[rev-vdW-DF2] WVS2Te2 [P-6m2], spins alternating (0001) planes: magnetic moment = 0.00 μB per atom
[LDA] CsRbO2 [C2/c] (remark: doubtful: it includes the strain energy of another functional's geometry): formation energy = -1.43 eV per atom
[r2SCAN] MgPbZn2Te4 [Amm2], in the unit cell of MgCdZn2Te4: hole mass (harmonic mean over directions) = 0.384 m_e
[LDA] NaVN2 [Fd-3m]: electron effective mass = 0.48 electron masses
[HSE06] Ba2SrPbS4 [P2/m]: formation energy = -1.85 eV per atom
[PET-OMat-S (machine-learned potential)] Ti3Co2Ga3 [P-62m] (remark: without LO-TO splitting): highest zone-center phonon = 253 cm⁻¹
[PBEsol+DMFT] Ti3O [R32], at 8 GPa: largest lasting moment of a d shell in the paramagnet = 0.113 μB, largest instantaneous moment of a d shell = 1.621 μB, mass enhancement of the quasiparticles = 1.233
[r2SCAN] Cu2MnSiSSe3 [Cm]: onset of strong absorption (10 per μm) = 2.262 eV, reflectance at 589 nm = 29.87 %, refractive index at 589 nm = 3.387, extinction coefficient at 589 nm = 0.266, refractive index at 193 nm = 2.343, extinction coefficient at 193 nm = 1.632
[r2SCAN] TiNi4Zn2Ge [P4/mmm], P4/mmm ordering, 33% unlike pairs: volume = 12.0 Å³ per atom
[PBEsol+DMFT] MnAu2Al [Pmmm]: largest lasting moment of a d shell in the paramagnet = 3.611 μB, largest instantaneous moment of a d shell = 3.728 μB
[SOGGA] defect chalcopyrite MnGa2Se4, collinear uudd ordering: magnetic moment = 0.00 μB per atom
[LDA] TaSn2 [P6422]: density of states within about 0.2 eV of the Fermi level = 0.509 states/eV per atom
[TM] Sn4C3O [R-3m]: calculated band gap = 0.00 eV
[PBEsol+DMFT] Mo4CrMn3 [P4/mmm], +1% biaxial strain in the (001) plane: largest lasting moment of a d shell in the paramagnet = 1.454 μB, largest instantaneous moment of a d shell = 2.385 μB, mass enhancement of the quasiparticles = 2.388
[PET-OMAD-S (machine-learned potential)] WTa2Si2C5 [R3m]: volume = 12.3 Å³ per atom
[PBEsol] LiBaSrO6At [F-43m]: density = 6.570 g/cm³, mean distance to the nearest neighbour = 2.176 Å, lattice constant a = 8.162 Å, mean distance from the Li site to its 6 nearest neighbours = 2.096 Å
[PET-OMat-S (machine-learned potential)] RhCu5 [Cmmm]: shear modulus (Hill average) = 49.28 GPa, Young's modulus (Hill average) = 133.9 GPa, Poisson's ratio (Hill average) = 0.359, longitudinal speed of sound in a polycrystal = 4.862 km/s, transverse speed of sound in a polycrystal = 2.280 km/s, elastic Debye temperature = 331.2 K
[PET-OMat-S (machine-learned potential)] Y4PdAu2Zn [R-3m], +2% uniaxial strain along [11-20], other dimensions held: energy relative to the unstrained cell = 3.198 meV/atom, uniaxial stress, positive in tension = 2.200 GPa
[HSE06] Tl2MgFCl3 [Immm]: calculated band gap = 3.33 eV
[LDA] V4TiSSe9 [P3m1]: density of states within about 0.4 eV of the Fermi level = 0.678 states/eV per atom, spin polarisation near the Fermi level = 10.67 %, largest spin moment on one atom = 0.599 μB
[BLYP] AuIn2SnBi [P3m1], (0001) biaxial strain, ε = +1.5%: density of states within about 0.2 eV of the Fermi level = 0.481 states/eV per atom, energy relative to the unstrained cell = 0.893 meV/atom, mean in-plane stress, positive in tension = 0.291 GPa
[HSE06] Ga2Al4As3N3 [P3m1]: calculated band gap = 0.00 eV
[evGW0@r2SCAN] CsAuSe2 [P4/mbm], under an applied pressure of 0.5 GPa: calculated smallest direct gap = 2.728 eV
[r2SCAN] Sc2PSe [Pmmn], in the unit cell of Sc2AsSe: density of states within about 0.2 eV of the Fermi level = 0.361 states/eV per atom, shear modulus (Hill average) = 56.89 GPa, Young's modulus (Hill average) = 136.9 GPa, Poisson's ratio (Hill average) = 0.203, longitudinal speed of sound in a polycrystal = 6.142 km/s, transverse speed of sound in a polycrystal = 3.750 km/s